{"compound": "Na2ZnSi2O6", "space_group": "Fdd2", "system": "+2.25% uniaxial strain along [010], other dimensions held", "method": "PBE", "total energy per atom referenced to zero strain [meV per atom]": 1.938, "tension-positive uniaxial stress [GPa]": 2.347}
{"compound": "BiSbSeTe2", "space_group": "R3m, #160", "system": "-0.75% (0001) biaxial strain", "method": "PET-OMAD-S+D3(BJ) (machine-learned potential)", "total energy per atom referenced to zero strain [meV per atom]": 0.575, "average in-plane normal stress (+ tensile, − compressive) [GPa]": -0.421}
{"compound": "Cr2InAgO8", "space_group": "I-4, #82", "system": "biaxially strained by +1.6% in the (001) plane, cell otherwise fixed", "method": "PBE", "remark": "doubtful", "total energy per atom referenced to zero strain [meV per atom]": 3.624, "average in-plane normal stress (+ tensile, − compressive) [GPa]": 3.337}
{"compound": "4H diamond (C)", "space_group": "P63/mmc", "system": "+0.8% uniaxial strain along [0001]", "method": "PET-OMat-S (machine-learned potential)", "total energy per atom referenced to zero strain [meV per atom]": 1.356, "tension-positive uniaxial stress [GPa]": 9.439}
{"compound": "Zr2Hf2C3N", "space_group": "R-3m, #166", "system": "-1.2% (0001) biaxial strain", "method": "PET-OMat-S (machine-learned potential)", "total energy per atom referenced to zero strain [meV per atom]": 5.746, "average in-plane normal stress (+ tensile, − compressive) [GPa]": -6.117}
{"compound": "PtSn3Se8", "space_group": "P-3m1, #164", "system": "+1.6% (0001) biaxial strain", "method": "r²SCAN+rVV10", "total energy per atom referenced to zero strain [meV per atom]": 5.327, "average in-plane normal stress (+ tensile, − compressive) [GPa]": 2.104}
{"compound": "low quartz (silicon(IV) oxide)", "system": "biaxially strained by +1.6% in the (0001) plane, cell otherwise fixed", "method": "SCAN", "remark": "doubtful: it includes the strain energy of another functional's geometry", "total energy per atom referenced to zero strain [meV per atom]": -1.887}
{"compound": "zinc thioindate", "space_group": "Fd-3m, #227", "system": "under uniaxial strain of -0.8% in the [111] direction", "method": "PET-OMAD-S (machine-learned potential)", "total energy per atom referenced to zero strain [meV per atom]": 0.467, "tension-positive uniaxial stress [GPa]": -0.867}